According to HSE12, a (010) slab of InTiF5 (space group Imm2) (t_film = 4.5 Å) has a calculated minimum vertical band gap of 4.631 eV.
At the HSE06 level, Re_Mo (6-fold site) in Mo5Ge3 (space group C2/c) (1 out of 20) (remark: doubtful: the cell isn't fully relaxed) shows a density of electronic states g(E) within roughly 0.4 eV on either side of the Fermi level of 0.518 states/eV per atom.